With GW (G0W0 from PBE), we obtain for half-Heusler TiPtSn a computed energy band gap of 1.1 eV.